r²SCAN+D3(BJ)-ATM run on Zr5Te6 [P-3m1, no. 164], hafnium-for-zirconium substitution (HfZr) (site 4 of 4), 1 in 15 finished: substitution energy = 0.52 eV
LDA run on CrPt7 [Fm-3m, no. 225] (remark: doubtful: it includes the strain energy of another functional's geometry) finished: formation energy = -0.08 eV/atom